Calculations on a BaPd2Sn2(100) slab (space group P4/nmm, No. 129) (7.1 Å thick film) with r²SCAN yield an E_surf of 0.80 J/m^2. Calculations on LaCrS3 (space group Pnma, No. 62) with HSE yield a magnetic moment per atom of 0.60 Bohr magnetons per atom.